First-principles data

## silanol-terminated SiO₂(101) in the α-cristobalite structure, αOH = 4.9 OH/nm² (single silanols only), reaction O-Zr(NMe2)3* + NH2 → O-Zr(NMe2)2(NMeCH2)* + NH3 (hydrogen abstraction by a radical; following O-H* + Zr(NMe2)4 → O-Zr(NMe2)3* + HNMe2; the grafted Zr is bonded to one O and one OH of the surface), 1.63 nm² supercell
r2SCAN+rVV10 results
remark: not checked against measurements; the starting surface has a lower form
adsorption energy of the reactant before it reacts (negative values mean binding): -0.12 eV
energy change on going from the separated reactants to the separated products: -1.00 eV
reaction energy excluding product desorption (separated reactants to adsorbed products): -1.14 eV
product desorption energy: 0.15 eV